Computed values

HfOS (hafnium oxysulfide) [P213] (carriers: holes) was studied in a thermal average over PBEsol's bands (fitted to HSE06's, with spin-orbit coupling), where its conductivity effective mass of holes from the HSE06 band structure equals 1.074 m0. Y3InN3 [P4/mmm] was studied in r2SCAN, where its incompressibility equals 105 GPa.